First-principles data

With r2SCAN, we obtain for L12 TaCo3 in Pm-3m a bulk modulus of 251 GPa.